DFT results

| compound | symmetry | functional | net magnetic moment [μB per atom] |
|---|---|---|---|
| Ba4FeGa2S6F4 | Pnma, no. 62 | r²SCAN | 0.2 |